## substitutional nitrogen impurity (N_O) in amorphous InGaZnO4 prepared by melt quenching at 270 K/ps, former O site (originally Zn/Zn/In/Ga neighbors at 2.00/2.00/2.09/2.26 Å), EF at CB edge, vs. 1/2 N2 and 1/2 O2
HISS results
remark: a learned potential made the glass; not checked against measurements, and a related check on crystals missed; one site in one model; includes a lasting rearrangement of the glass
formation energy in charge state +1: 5.26 eV

## SiBr3/Mo(111)
optB88-vdW//rev-vdW-DF2 results
remark: the same calculation in rev-vdW-DF2 missed its lab check
E_form (ref. HBr(g), SiH4(g), H2(g)): -5.41 eV